sodium bifluoride in R-3m by AFQMC on cohesion (against r²SCAN) → correction by AFQMC to the cohesive energy 0.05 eV per atom
CuF4K in C2/m by AFQMC on cohesion (against r²SCAN) → correction by AFQMC to the cohesive energy -0.25 eV per atom
rosiaite-type lead metaantimonate by AFQMC on cohesion (against r²SCAN) → correction by AFQMC to the cohesive energy 0.03 eV per atom
Cl4Cu2Zn in I-42m by AFQMC on cohesion (against r²SCAN) → correction by AFQMC to the cohesive energy 0.03 eV per atom
tetragonal lithium metaborate by AFQMC on cohesion (against r²SCAN) → correction by AFQMC to the cohesive energy 0.00 eV per atom
BeLiSb in P63mc by AFQMC on cohesion (against r²SCAN) → correction by AFQMC to the cohesive energy 0.07 eV per atom
As2GeO8Pb in C2/m by AFQMC on cohesion (against r²SCAN) → correction by AFQMC to the cohesive energy 0.06 eV per atom